First-principles data

Calculations on NaIrSe2 in R3m with PBEsol (remark: doubtful) yield an ε_∞ (isotropic average) of 12.90, an average lattice thermal conductivity at 300 K of 5.603 W/(m·K), a phonon thermal conductivity κ_ph in the plane normal to c at 300 K of 7.787 W/(m·K), a c-axis lattice thermal conductivity at 300 K of 1.235 W/(m·K), an isotropic average of the lattice thermal conductivity tensor at 300 K in the absence of isotopic disorder of 5.660 W/(m·K) and an orientationally averaged refractive index in the long-wavelength limit of 3.592. With PBEsol, we obtain for MgGeTe2 in R-3m (remark: doubtful) an ε_∞ (isotropic average) of 19.28 and an orientationally averaged refractive index in the long-wavelength limit of 4.391. Calculations on BePbN2 in I-42d with HLE16 (remark: doubtful) yield an ε_∞ (isotropic average) of 8.901 and an orientationally averaged refractive index in the long-wavelength limit of 2.983. Calculations on CaMgW2O8 in I-4 with PBEsol yield an ε_∞ (isotropic average) of 4.173, an orientationally averaged refractive index in the long-wavelength limit of 2.043 and a Δn (n_e − n_o) of 0.031. With N12, we obtain for In2SSe2 in I41md an ε_∞ (isotropic average) of 5.083 and an orientationally averaged refractive index in the long-wavelength limit of 2.255. With PBEsol, we obtain for K2ThCu2S4 in C2/m (remark: doubtful) an ε_∞ (isotropic average) of 6.072 and an orientationally averaged refractive index in the long-wavelength limit of 2.464. Calculations on ordered AlAs0.5Sb0.5 in P-4m2 with PBEsol (remark: doubtful) yield an ε_∞ (isotropic average) of 11.30 and an orientationally averaged refractive index in the long-wavelength limit of 3.362. With r²SCAN, we obtain for Fr3HF2 in P-3m1 an ε_∞ (isotropic average) of 2.676, an orientationally averaged refractive index in the long-wavelength limit of 1.636 and a Δn (n_e − n_o) of 0.004. With HLE16, we obtain for KTlS5 in Cm an ε_∞ (isotropic average) of 3.582 and an orientationally averaged refractive index in the long-wavelength limit of 1.893. With N12, we obtain for ordered Sn0.75Ge0.25O2 in P-4m2 (biaxially strained by +1% in the (110) plane) an ε_∞ (isotropic average) of 4.038 and an orientationally averaged refractive index in the long-wavelength limit of 2.009. Calculations on Cs2NaAlBr5F in I4mm with r²SCAN yield an ε_∞ (isotropic average) of 2.944, an orientationally averaged refractive index in the long-wavelength limit of 1.716 and a Δn (n_e − n_o) of -0.039. With r²SCAN, we obtain for KGaGeSe4 in I-4 an ε_∞ (isotropic average) of 5.281, an orientationally averaged refractive index in the long-wavelength limit of 2.298 and a Δn (n_e − n_o) of -0.065. With AM05, we obtain for YGaO2Se in P4mm (remark: doubtful) an ε_∞ (isotropic average) of 5.646 and an orientationally averaged refractive index in the long-wavelength limit of 2.376. With PBEsol, we obtain for SnSi5C6 in Pmm2 (remark: doubtful) an ε_∞ (isotropic average) of 7.620 and an orientationally averaged refractive index in the long-wavelength limit of 2.760. Calculations on Ca2MgSe3 in Cc with r²SCAN yield an ε_∞ (isotropic average) of 3.861 and an orientationally averaged refractive index in the long-wavelength limit of 1.965. With HLE16, we obtain for magnesium dioxide (MgO2) in Pa-3 an ε_∞ (isotropic average) of 2.547, an orientationally averaged refractive index in the long-wavelength limit of 1.596 and a Δn (n_e − n_o) of 0.000.